| Formula | Space group | Case | Theory | Remark | Result |
|---|---|---|---|---|---|
| Sr2Si2Se5 | P2_1/c, No. 14 | N replacing Se (N_{Se}), Wyckoff site 4e at 0.09, 0.08, 0.94, growth conditions giving the lowest defect formation energy | r²SCAN+rVV10 with HSE06 band edges | further charges may be stable | formation energy with the Fermi level at midgap 1.83 eV |
| chromic anhydride (010) surface | Ama2, No. 40 | terminated by O over O | r²SCAN+rVV10 | - | theoretical surface electronic gap 2.25 eV |
| Nd2HgO4 (311) surface | C2/m, No. 12 | terminated by NdO over O | r²SCAN | - | out-of-plane displacement of outer neodymium atoms (positive away from the slab centre) -0.26 angstrom |
| Y3ScO6 | Ia-3, No. 206 | Pm replacing Y (Pm_{Y}) | r²SCAN with HSE06 band edges | 4f levels left out | acceptor level (0/1-) above E_v 5.04 eV; acceptor level (0/1-) below E_c 0.33 eV; double acceptor level (1-/2-) above E_v 5.21 eV; double acceptor level (1-/2-) below E_c 0.15 eV |
| PdSSe | Pbca | random alloy | r²SCAN+rVV10 | - | E_form -0.32 eV/atom |
| tellurium(VI) oxide | C2/m, No. 12 | - | r²SCAN+rVV10 | - | monolayer electron affinity 6.25 eV; layer height h from lowest to highest nucleus 2.17 angstrom; layer strain upon isolation from the bulk 0.0 %; d_interlayer (bulk) 4.69 angstrom; shortest interlayer contact distance d_min 2.95 angstrom |
| fluorite calcium difluoride | - | H-La pair (H_{i}–La_{Ca}) | HSE | La_Ca–H_i(+2) is lower with its parts further apart | metastable double donor level (2+/1+) above E_v 5.09 eV; metastable double donor level (2+/1+) below E_c 4.36 eV |
| stannite-type copper cadmium tin selenide | - | - | r²SCAN | - | E_form -0.45 eV/atom |
| AgSiF5 (11-1) surface | C2/c, No. 15 | terminated by Ag over F, from the bulk band edges | HSE | - | electron affinity χ 2.54 eV |
| SrGaAlS4 | P4/nbm, No. 125 | Li replacing Sr (Li_{Sr}) | r²SCAN with HSE06 band edges | further charges may be stable | donor level (1+/0) above E_v 0.56 eV; donor level (1+/0) below E_c 3.18 eV; acceptor level (0/1-) above E_v 0.76 eV; acceptor level (0/1-) below E_c 2.99 eV |
| Zn2AsPO7 (010) surface | Cm, No. 8 | terminated by Zn over O, from the bulk band edges | r²SCAN | - | VBM depth below vacuum 7.00 eV |
| bcc wolfram | - | V_{W}-mediated Sn_{W} diffusion | r²SCAN | - | three-dimensional migration energy 2.41 eV; maximum saddle-point energy of jumps in which the solute moves 0.55 eV; Q_d 5.16 eV; energy of vacancy formation 3.67 eV; binding energy between a solute atom and a vacancy (positive if favourable) 0.92 eV |